[DFT-HSE06] Sn₂Pd₂TaSc (Pmn2₁): computed least direct gap = 0.69 eV, computed band gap with spin-orbit coupling = 0.54 eV, computed least direct gap with spin-orbit coupling = 0.69 eV
[r²SCAN+rVV10] ReLiCl₆ (C2/m): computed least direct gap = 0.09 eV, computed band gap with spin-orbit coupling = 0.16 eV
[DFT-r2SCAN] KCuPO4 (Pbca): computed least direct gap = 1.70 eV
[DFT-HSE06] AuCa₂N (R3m): computed least direct gap = 1.16 eV, computed band gap with spin-orbit coupling = 0.88 eV, computed least direct gap with spin-orbit coupling = 1.02 eV
[DFT-HSE06] UBa₂Li₃S₆ (C2/m): computed least direct gap = 2.81 eV
[DFT-HSE06] AuAsS4 (P-1): computed least direct gap = 2.20 eV, computed band gap with spin-orbit coupling = 1.96 eV, computed least direct gap with spin-orbit coupling = 2.22 eV
[DFT-HSE06] GaCuNaF₆ (P3̄1c): computed least direct gap = 4.49 eV
[DFT-HSE06] aluminate sodalite WAl₆Sr₄O₁₆ (I4̄3m): computed least direct gap = 5.22 eV, computed band gap with spin-orbit coupling = 5.22 eV, computed least direct gap with spin-orbit coupling = 5.22 eV